* arsenopyrite-type RuSSb, Sb vacancy, growth conditions most conducive to defect formation: r²SCAN with HSE06 band edges midgap formation energy 2.88 eV
* CoNi$_3$Si$_4$ in Pm, (011) surface plane, terminated by 2 Si over CoNi: r2SCAN work function φ 4.64 eV
* KDyS2 in R-3m, interstitial S: r²SCAN+rVV10 with HSE06 band edges number of singly occupied orbitals in the +2 charge state 0.00, number of singly occupied orbitals in the +1 charge state 1, number of singly occupied orbitals in the 0 charge state 0.00, number of singly occupied orbitals in the -2 charge state 0.00
* AsInS$_3$ in Cmc2$_1$, Ge substitutional on As, growth conditions most conducive to defect formation: r²SCAN+rVV10 with HSE06 band edges E$_f$(q = +1, E$_F$ = E$_{VBM}$) -0.11 eV, E$_f$(q = 0, E$_F$ = E$_{VBM}$) 0.63 eV, E$_f$(q = -1, E$_F$ = E$_{VBM}$) 1.17 eV
* germanium monoxide (GeO) in Pca2$_1$, (010) surface plane, terminated by Ge over O: r²SCAN+rVV10 cleavage energy per unit area 23.1 meV/Å^2, isotropic surface stress f (tensile positive) -0.1 N/m
* La$_2$O$_9$Ti$_3$ in C2/m, (31-1) surface plane, terminated by Ti$_3$O$_6$ over La$_2$O$_3$, from the bulk band edges: r2SCAN ionization potential 6.62 eV
* 4H-silicon carbide in P6$_3$mc, vacancy–B complex (V$_{\mathrm{Si}}$–B$_{\mathrm{C}}$): r2SCAN (remark: B_C–v_Si(0) can rearrange into a lower defect; B_C–v_Si can rearrange into a lower defect) metastable E(+1/0) - E$_{VBM}$ -0.13 eV
* Ge$_2$Ru$_2$Y in I4/mmm, neutral Ge vacancy, Ge-rich limit: r2SCAN unrelaxed E$_{form}$ 4.65 eV, Δμ$_{tot}$ 0.0 μ_B
* Sn5S2I6 in C2/m: r²SCAN+rVV10 exfoliation energy without layer relaxation 25.9 meV/Å^2, interlayer d-spacing of the bulk 6.67 Å, shortest interlayer contact 3.71 Å
* C$_{12}$H$_8$Ag$_2$FeN$_8$ in C2/c, (010) surface plane, terminated by a half layer of H over 2 C, 2 N, a half layer of H and 2 C: r²SCAN+rVV10 outward relaxation of surface H atoms relative to the slab center 0.07 Å
* V$_x$Zr$_{1-x}$N (x = 0.75) in Fm-3m, random solid solution: r2SCAN mean atomic volume 9.9 Å3/atom
* STeZn$_2$ in Cm, S vacancy, on the 2a site, fractional coordinates 0.92, 0, 0.28: DD-RSH-CAM (remark: further charges may be stable) E(+2/0) - E$_{VBM}$ 1.05 eV, E$_{CBM}$ - E(+2/0) 1.49 eV, E(0/−2) - E$_{VBM}$ 1.95 eV, E$_{CBM}$ - E(0/−2) 0.58 eV
* BaClNO$_3$ in Pnma, (101) surface plane, terminated by Cl over Ba, from the bulk band edges: r2SCAN CBM depth below vacuum 3.81 eV
* GaP0.107As0.893 in P63mc, random alloy: r2SCAN mean separation between nearest-neighbor gallium and phosphorus atoms 2.39 Å, mean separation between nearest-neighbor gallium and arsenic atoms 2.45 Å
* AuCaSi$_2$Zn in I-4m2, (101) surface plane, terminated by Zn over Si: r2SCAN work function φ 4.51 eV
* BaCa$_2$Ge$_3$O$_9$ in P-1, (010) surface plane, terminated by O over O, Ba, Ge and O, from the bulk band edges: HSE06 CBM depth below vacuum 2.46 eV